DFT results

crystal  symmetry  system  method  remark  result  experimental value
Cd2SnO4  Pbam  Tl substituting for Cd, 1 in 8  HSE06 hybrid DFT  -  computed largest spacing between adjacent energy levels near the Fermi level 1.135 eV; computed electronic gap between occupied and empty levels 0.000 eV  -
InAl2BN4  P-42m  Ti substituting for In, 1 in 8  r²SCANh  doubtful: the moment doesn't fit the electron count, so bands are partly filled on this k-mesh  computed largest spacing between adjacent energy levels near the Fermi level 3.007 eV; computed electronic gap between occupied and empty levels 0.000 eV; M_tot per cell 0.750 μ_B; largest atomic spin magnetic moment 0.039 μ_B  -
Li5PS  P4/mmm  neutral S vacancy, 56-atom cell  HSE06 hybrid DFT  -  computed largest spacing between adjacent energy levels near the Fermi level 1.784 eV; computed electronic gap between occupied and empty levels 1.784 eV  -
Ga2Al3BAs6  Pm  -  MS-PBEl  -  computed largest spacing between adjacent energy levels near the Fermi level 0.852 eV; computed electronic gap between occupied and empty levels 0.852 eV  -
HgZn2S3  R3m  point defect Mg_Zn (site 1 of 2), 1 in 8  optB88-vdW  -  computed largest spacing between adjacent energy levels near the Fermi level 0.813 eV; computed electronic gap between occupied and empty levels 0.813 eV  -
ScCuSe2  P2/m  -  HSE06 hybrid DFT  -  computed largest spacing between adjacent energy levels near the Fermi level 1.047 eV; computed electronic gap between occupied and empty levels 1.047 eV  -
TiGeO4  Pmmm  point defect Cl_O (next to 1 Ge and 2 Ti), 1 in 24  DFT (PBEsol)  doubtful: the moment doesn't fit the electron count, so bands are partly filled on this k-mesh  computed largest spacing between adjacent energy levels near the Fermi level 1.191 eV; computed electronic gap between occupied and empty levels 0.000 eV  -
Cd2HgZn3Se6  Cm  point defect S_Se (next to 1 Cd, 2 Hg and 1 Zn), 1 in 18  HSEsol  -  computed largest spacing between adjacent energy levels near the Fermi level 1.473 eV; computed electronic gap between occupied and empty levels 1.473 eV  -
CsMgAgSe2  C2/m  -  r2SCAN meta-GGA  -  computed largest spacing between adjacent energy levels near the Fermi level 2.608 eV; computed electronic gap between occupied and empty levels 2.608 eV  -
PoO2  Fm-3m  Sb substituting for Po, 1 in 16  r²SCAN0  doubtful  computed largest spacing between adjacent energy levels near the Fermi level 1.938 eV  -
Sr2Sb2O7  Imma  point defect Vac_Sb (q = 0) (site 1 of 2), 44-atom cell  HISS  doubtful  computed largest spacing between adjacent energy levels near the Fermi level 1.640 eV  undoped Sr2Sb2O7 (weberite, Imma): band gap = 4.0 eV
CsVI3  P63/mmc  point defect Va_I (q = 0), 30-atom cell  HSE06 hybrid DFT  not the ground state  computed largest spacing between adjacent energy levels near the Fermi level 1.820 eV; computed electronic gap between occupied and empty levels 1.820 eV; M_tot per cell 19 μ_B; largest atomic spin magnetic moment 3.026 μ_B  -